First-principles data

Compound & Space group & Case & Functional & Mean distance to the nearest neighbour [Å] & Distance between the film's outermost nuclei [Å] & Shortest distance between two atoms [Å] \\
\hline
InAl2N3 & Cmc2_1, orthorhombic & (110)-oriented surface, slab thickness = 14.7 Å & r²SCAN & 1.908 & 12.93 & 1.787 \\
YMnAl & P4/nmm, tetragonal & (100)-oriented surface, slab thickness = 10.5 Å & GGA-PBEsol & 2.585 & 8.575 & 2.405 \\